First-principles data

AgRh3As2Se6 (space group P1) by Meep, on r2SCAN+rVV10 → extinction ratio of the wire-grid polarizer at 365 nm 36.4 dB, wire-grid pass-axis transmission (365 nm) 64 %
Rh4AgP12 (space group Im-3) by Meep, on r2SCAN+rVV10 → extinction ratio of the wire-grid polarizer at 365 nm 52.9 dB, wire-grid pass-axis transmission (365 nm) 54 %
TiWRe2 (space group No. 166) by Meep, on r2SCAN → extinction ratio of the wire-grid polarizer at 365 nm 47.7 dB, wire-grid pass-axis transmission (365 nm) 60 %
Sc3MgRu4 (space group Im-3m) by Meep, on r2SCAN → extinction ratio of the wire-grid polarizer at 365 nm 38.4 dB, wire-grid pass-axis transmission (365 nm) 63 %